- LiCoTiSe3 (lithium cobalt titanium selenide) (space group P2_1/m): r2SCAN Co 3d orbital occupancy per atom 7.6, occupied Co 3d band center relative to the valence band maximum -2.56 eV, Ti 3d orbital occupancy per atom 2.7, occupied Ti 3d band center relative to the valence band maximum -2.74 eV, Se 4p orbital occupancy per atom 4.8, occupied Se 4p band center relative to the valence band maximum -3.46 eV
- Rb2CaCl3F (space group Immm): r2SCAN+rVV10 mean atomic volume 28.2 Å³/atom